[DFT-PBEsol] Mg3Pt3Zn2 (P63/mcm), Ga substituting for Zn, 1 in 8: density of electronic states g(E) within roughly 0.4 eV on either side of the Fermi level = 0.373 states/eV per atom
[DFT-PBEsol] Y3Ru2Al9 (Immm), Ga substituting for Al (8-fold site), 1 in 18: density of electronic states g(E) within roughly 0.4 eV on either side of the Fermi level = 0.410 states/eV per atom
[DFT-r2SCAN] W-Pt-Zn compound WPt6Zn (P4/mmm), neutral interstitial He, 32-atom host supercell: density of electronic states g(E) within roughly 0.4 eV on either side of the Fermi level = 0.506 states/eV per atom
[DFT-PBEsol] Rh-Co compound RhCo4 (P-6m2): density of electronic states g(E) within roughly 0.4 eV on either side of the Fermi level = 1.114 states/eV per atom, spin polarization around the Fermi energy = -27.55 %, maximum atom-resolved spin moment = 1.846 μB
[BEEF-vdW] Hf2Te3Se3 (Pm) (remark: doubtful): density of electronic states g(E) within roughly 0.4 eV on either side of the Fermi level = 0.224 states/eV per atom
[DFT-HSE06] titanium vanadium carbide (TiV2C2) (Immm), C-site N, dopant: N, 25%: density of electronic states g(E) within roughly 0.4 eV on either side of the Fermi level = 0.287 states/eV per atom
[DFT (LDA)] zirconium iron antimonide (Zr6FeSb2) (P31m): density of electronic states g(E) within roughly 0.4 eV on either side of the Fermi level = 0.993 states/eV per atom
[DFT-PBEsol] Au2CuIn2Sn (P-4m2), Pt substituting for Cu, 1 in 4: density of electronic states g(E) within roughly 0.4 eV on either side of the Fermi level = 0.386 states/eV per atom
[SOGGA] Ag-In compound Ag9In5 (P3m1) (remark: doubtful): density of electronic states g(E) within roughly 0.4 eV on either side of the Fermi level = 0.320 states/eV per atom
[optPBE-vdW] sodium palladium thallium fluoride (NaPdTl2F6) (I4/mmm), neutral Pd self-interstitial, 30-atom host supercell: density of electronic states g(E) within roughly 0.4 eV on either side of the Fermi level = 0.308 states/eV per atom
[DFT-PBEsol] calcium platinum antimonide (CaPt5Sb) (P-1), Sb-site Sn, 1 out of 6 (remark: doubtful: the cells may differ in a second way, such as a distortion that only some of them made, so their differences needn't come from the stated change): density of electronic states g(E) within roughly 0.4 eV on either side of the Fermi level = 0.630 states/eV per atom
[DFT-r2SCAN] Ca-Mg-Au-Al compound Ca2MgAu3Al4 (C222), Al-site In (site 1 of 3), 1 out of 12: density of electronic states g(E) within roughly 0.4 eV on either side of the Fermi level = 0.465 states/eV per atom
[BEEF-vdW] Cu2ZnSnSe2Te2 (Fmm2), neutral missing Se atom, 32-atom host supercell: density of electronic states g(E) within roughly 0.4 eV on either side of the Fermi level = 0.168 states/eV per atom
[DFT-r2SCAN] Ba2Sr2Au4AsP3 (C2): density of electronic states g(E) within roughly 0.4 eV on either side of the Fermi level = 0.202 states/eV per atom, E_mix (ref. BaSrAu2P2 and BaSrAu2As2, both I-4m2) = 1.547 meV per atom
[DFT-r2SCAN] Ti3Nb3Ir2 (Pmm2), neutral Ti vacancy (site 2 of 2), 32-atom cell: density of electronic states g(E) within roughly 0.4 eV on either side of the Fermi level = 0.859 states/eV per atom
[r2SCAN+SOC] Ca-Cu-Sn compound CaCuSn (Pnma): density of electronic states g(E) within roughly 0.4 eV on either side of the Fermi level = 0.400 states/eV per atom